Computed values

Formula & System & Theory & Remark & Segregation energy from its most stable site in bulk Rh (negative if bound) (most stable site) [eV] \\
\hline
Co-decorated Σ7(321)/[-111] STGB in fcc-Rh & 1.23 solute atoms per nm² & r²SCAN & this method missed its lab check & -0.22 \\